DFT results

Crystal & Space group & Case & Functional & Remark & Result \\
\hline
CHNH adsorbate on Mo(111) & - & - & RPBE//rev-vdW-DF2 & the same calculation in rev-vdW-DF2 missed its lab check & formation energy w.r.t. CH4(g) + NH3(g) + H2(g) 1.48 eV \\
an O vacancy near the interface of amorphous Al2O3 on amorphous In3GaZn2O8 & - & 5.2 Å into the amorphous Al2O3 from interface 1, total charge +2, reaction: H in the O vacancy + H on a nearby anion → the vacancy + H2 & r2SCAN + transition-state theory with a kT/h prefactor & one path at one site in one model; may include a change elsewhere in the stack; not checked against measurements & order of magnitude, log10(k/s⁻¹), of the forward rate with zero-point vibrational energy correction at 125 °C -16.3; order of magnitude, log10(k/s⁻¹), of the forward rate with zero-point vibrational energy correction at 400 °C -4.1; common logarithm of the zero-point-corrected back-reaction rate in s⁻¹ at 125 °C -1.1; common logarithm of the zero-point-corrected back-reaction rate in s⁻¹ at 400 °C 4.8 \\
clean monoclinic ZrO2(-111) slab & - & F atom (in F3Si; bonded to Si, and to Zr of the surface) of reacted SiF4 (split into F3Si (on O and Zr) and F (on Zr)), 0.75 nm⁻² coverage & r2SCAN ΔSCF on r2SCAN+rVV10 geometries & its lab check passed, but had no case like this; other products may be lower & F 1s XPS binding energy referred to the vacuum level of the surface before adsorption and calibrated to a single measured peak 692.87 eV \\
H(ads) on Ru(0001) with an existing CO coverage of 3.8 nm⁻² & - & surface cell area 1.59 nm² & rev-vdW-DF2 & - & d(H_ads–Ru_surf), shortest 1.88 Å \\
amorphous SiO2 with 4.1 OH per nm² & - & reaction O-[C3H9Si]* + Ru(EtCp)2 → O-Ru(EtCp)* + [C3H9Si]EtCp (Ru(EtCp)2 = bis(ethylcyclopentadienyl)ruthenium) at a full inhibitor layer of (dimethylamino)trimethylsilane (bound by SiMe3(NMe2) + H* → SiC3H9* + C2H7N; 2.8 per nm²), 1.45 nm² cell & optB88-vdW//r2SCAN+rVV10 & not checked against measurements; from a constrained structure, not a true saddle; one patch of a glass that a learned potential made; the slab has a lower form & energy of the transition state with respect to the separated reactants 3.86 eV; ΔE‡ (from the adsorbed state) 4.73 eV \\
Y,Ge-codoped polar orthorhombic (Pca2_1) ZrO2 with Y on 6.25% and Ge on 3.12% of the cation sites and compensating vacancies on 1.56% of the O sites & - & zero external stress, random alloy modelled by one Zr29Y2GeO63 SQS & r2SCAN+rVV10 & - & mean Y charge state from Bader partitioning, positive for electron loss 2.25 e; mean Zr charge state from Bader partitioning, positive for electron loss 2.69 e; mean Ge charge state from Bader partitioning, positive for electron loss 2.48 e; mean O charge state from Bader partitioning, positive for electron loss -1.35 e \\
elementary step Mo(HCl)(NH2)Cl* → Mo(NH2)Cl* + HCl* on the Mo/N termination of β-Mo2N(001) & - & - & rev-vdW-DF2 & this method missed its lab check; only an estimate, as no saddle converged & E_a from the adsorbed reactant 0.13 eV \\
NiSi2 & Fm-3m & free-standing 1.66 nm diameter [110] nanowire, 63 atoms per repeat, as Ni21Si42 & PBEsol on rescaled r2SCAN geometries & - & Fermi-level DOS per atom 0.379 states/(eV atom) \\
gaseous YFCl2 & - & - & PBE0-D3(BJ) & - & r(Y-F) between the central atom and the ligand 1.962 Å; r(Y-Cl) between the central atom and the ligand 2.448 Å; IAO charge on the central Y 1.47 e; QTAIM charge on the central Y 2.23 e \\
the reaction SiHCl* → SiCl* + H* on Si-terminated Mo5Si3(110) & - & - & rev-vdW-DF2 & - & d(Si–H) at the transition state for the bond being cleaved 1.86 Å; transition-state imaginary-mode wavenumber with immobile slab atoms, sign dropped 148 1/cm; net QTAIM charge on the adsorbate in the transition state -0.29 e; zero-point vibrational energy correction to the forward reaction barrier -0.05 eV \\
amorphous oxide of In and Ga in the atomic ratio 1:5 & - & Ga atom (with a share of the trapped electrons; neighbours O at 1.98, 2.04, 2.04 and 2.05 Å; nearest metal Ga at 2.56 Å; 1.64 Å from the defect) at an O vacancy (charge 0; the missing O was bonded to 3 Ga; nearest metals Ga at 1.5 Å, Ga at 1.6 Å, Ga at 2.3 Å, In at 3.1 Å and Ga at 3.4 Å) & HSE06 on r2SCAN geometries & such values missed their lab check; a learned potential made the glass & NQCC C_Q for Ga-71 -9.7 MHz; EFG tensor asymmetry 0.44 \\
aqueous [Ti(C7H5O2)(OH)3(H2O)2] & - & distorted octahedral, singlet, ligand bound by 1 carboxyl O; ligand, in any protonation state: benzoate & ωB97M-V/SMD//B3LYP-D4 with no outer waters & - & net atomic charge of titanium from intrinsic atomic orbitals 1.48 e; intrinsic atomic orbital charge on the benzoate ligand -0.57 e; IAO charge per coordinated OH group (avg.) -0.37 e; average IAO charge per water ligand 0.11 e; q_IAO(most positive H) 0.429 e \\
reaction Ta(CH3O)5(g) + 2/3 Si3H8(g) → TaSi2(s) + 5 CO(g) + 61/6 H2(g) & - & - & CCSD(T) with measured sublimation enthalpies and rev-vdW-DF2's formation energy of the solid & - & enthalpy change of the reaction at 298 K 6.60 eV \\
low-density amorphous InGaZnO4 (5.24 g/cm³) & - & In atom (bonded to 5 O at 2.02 to 2.35 Å), pristine, quenched model 5 & HSE06 on r2SCAN geometries & such values missed their lab check, which had only other elements; a learned potential made the glass & C_Q (e²qQ/h) of ¹¹⁵In 247 MHz \\
gas-phase dissociative electron attachment e⁻ + BiMe → Bi⁻ + CH3 & - & - & ωB97M-V//ωB97X-D3(BJ) & not checked against measurements & 0 K thermochemical threshold energy 0.68 eV \\
Si0.5Ge0.5(100)-(2×1), with one H on each dimer atom & - & C atom (in C2H5O2; bonded to 3 H and C) of reacted acetic acid (turned into C2H5O2 (with H from the slab, on Si)), coverage 0.82 per nm² & r2SCAN ΔSCF on r2SCAN+rVV10 geometries & one random arrangement of the alloy; other products may be lower & C 1s XPS binding energy referred to the vacuum level of the surface before adsorption and calibrated to a single measured peak 289.94 eV \\
amorphous 3:1:2 indium-gallium-zinc oxide & - & Ga atom (with a share of the trapped electrons; neighbours O at 1.85, 1.88 and 1.90 Å; nearest metal In at 2.55 Å; 1.7 Å from the defect) at an O vacancy (charge 0; the missing O was bonded to 1 In, 1 Ga and 2 Zn; nearest metals Ga at 1.7 Å, In at 1.9 Å, Zn at 2.4 Å, Zn at 2.9 Å and Zn at 2.9 Å) & LAK on r2SCAN geometries & such values missed their lab check; a learned potential made the glass; includes a lasting rearrangement of the glass & NQCC C_Q for Ga-71 -16.6 MHz; EFG tensor asymmetry 0.66 \\
the gas-phase reaction [BaCl2]2 → 2 BaCl2 & - & - & r2SCAN-D4//PBE0-D3(BJ) & not checked against measurements & dissociation enthalpy at 298 K 219.8 kJ/mol \\
m-HfO2 (-101) slab in vacuum (P21/c, 8 cation layers) & - & 1 × (O → NH) per face per cell, cell area 35 Å² & one-shot HSE06 on r2SCAN+rVV10 orbitals and geometries & this method missed its lab check; sensitive to the arrangement of H; the k-mesh can miss a band edge & ionisation energy I from bulk E_v (mean of top and bottom faces) 7.14 eV \\
gaseous BHI2 & - & name: diiodoborane & ωB97M-V//ωB97X-D3(BJ) & - & B 2p component of the MO hosting the attached electron after geometry relaxation of the anion 54 %; I 5p component of the MO hosting the attached electron after geometry relaxation of the anion 24 %; B 2s component of the MO hosting the attached electron after geometry relaxation of the anion 11 %; proportion of the additional electron's orbital in the relaxed negative ion not described by the free atoms' occupied shells 10 %; root-mean-square (RMS) radius of the orbital occupied by the extra electron in the geometry-optimized anion 2.0 Å \\
β-Si3N4 & - & point defect K_i & DD-RSH-CAM & the carriers may be the host's own; a lower state may be missing; a further charge may be stable; this method missed its lab check & only stable charge state 1 e \\
interstitial Zn in fluorinated silica glass (SiOF) containing 7% F & - & averaged over the lowest-energy site in each cell & PBEsol on r2SCAN geometries & not checked against measurements; the glass is a bond-switching model & ε(2+/0) − E_v 2.11 eV \\
NH2 adsorbed on IrSi(011) with Si termination (axes b < a < c) & - & surface cell area 1.57 nm² & rev-vdW-DF2 & the surface itself rearranges; at best metastable in rev-vdW-DF2 & WF at 15.3 per nm² 2.58 eV; average net Bader charge on each adsorbate at 15.3 nm^-2 -0.60 e \\
gas-phase electron-impact dissociative ionization HfH3Cl + e⁻ → Cl⁺ + HfH3 + 2e⁻ & - & - & ωB97M-V//ωB97X-D3(BJ) & not checked against measurements & 0 K thermochemical threshold energy 18.61 eV \\
polar Pca2₁ phase of HfO2 with 6.25 cat.% Al and compensating vacancies on 1.56% of O sites & - & polar-phase (001) in-plane lattice, ε_∥ = -1%, this phase in its lowest-energy epitaxial orientation, single quasirandom Hf30Al2O63 supercell & r2SCAN & not checked against measurements & calculated VBM–CBM gap (counting any defect levels) 4.3 eV \\
zincite (ZnO) & - & vacancy-assisted diffusion of substitutional Si on Zn sites, path: the lowest for long-range travel within one plane, charge 0 & HSE06 & a rival form or path lies close; not checked against measurements & pressure derivative of the migration barrier, dE_m/dP -3.1 Å³; slope of migration energy vs. tensile biaxial strain in the (001) plane 7 meV/%; smallest signed change in migration barrier per unit tensile strain over all orientations, uniaxial stress along [100] -9 meV/%; max. dE_m/dε over orientations (uniaxial stress ∥ [100], tensile ε > 0) 21 meV/% \\
reaction CH2=CHCN(g) + e⁻ → CHCHCN(g) + H⁺(g) + 2e⁻ & - & parent molecule: acrylonitrile & r2SCAN-D4//ωB97X-D3(BJ) & - & 0 K thermochemical threshold energy 18.21 eV \\
gas-phase reaction AlF3 + H2O → AlF2(OH) + HF & - & - & transition-state theory on ωB97M(2)//PBE0-D3(BJ) & not checked against measurements; the saddle lies below the separated products; the barrier from the reactants' complex may be much higher & base-10 logarithm of the per-molecule reaction rate in s⁻¹ at 200 °C and p(co-reactant) = 100 Pa 1.9; base-10 logarithm of the per-molecule reaction rate in s⁻¹ at 300 °C and p(co-reactant) = 100 Pa 2.3; base-10 logarithm of the per-molecule reaction rate in s⁻¹ at 400 °C and p(co-reactant) = 100 Pa 2.5 \\
gaseous CH2CCHC(CH2)OH & - & N2 bath gas at 100 Pa, reactant at 10 Pa & unimolecular rate theory on ωB97M(2)//PBE0-D3(BJ) & the same calculation in ωB97M-V missed its lab check on main-group rates; faster routes may be missing & decadic logarithm of the overall unimolecular decomposition rate by single-step reactions, in s⁻¹, at 100 °C -28.6; decadic logarithm of the overall unimolecular decomposition rate by single-step reactions, in s⁻¹, at 200 °C -19.7; decadic logarithm of the overall unimolecular decomposition rate by single-step reactions, in s⁻¹, at 300 °C -13.9; decadic logarithm of the overall unimolecular decomposition rate by single-step reactions, in s⁻¹, at 400 °C -9.6; temperature needed for one-step unimolecular decomposition at a total rate of 0.01 s⁻¹ 670 °C \\
wurtzite AlN & P63mc, no. 186 & point defect C_Al, charge -1, atom: C with 3 N at 1.58 to 1.59 Å and 2 Al at 2.21 to 2.23 Å, part of the defect & r2SCAN & - & QTAIM atomic charge of C in the ground state 0.18 e \\
single K atom on freestanding pristine monolayer 1T-TiS2 & - & - & r2SCAN+rVV10 & not checked against measurements & ΔE‡ for passage through the sheet, relative to the landing site 6.20 eV \\
Si(111), with one H on each top Si atom & - & etch step (*Si)3SiF + F(g) → (*Si)2SiF2 + *Si• (F• breaking the Si-Si back bond), 1.15 nm² cell & r2SCAN+rVV10 & this method missed its lab check on barriers; a barrierless path may exist; its electronic state is in doubt; semilocal DFT tends to lower or remove radicals' barriers; the etchant has already bound at the start; the saddle covers only part of the step; the saddle may be that of another motion & reverse activation energy from an intermediate 0.85 eV \\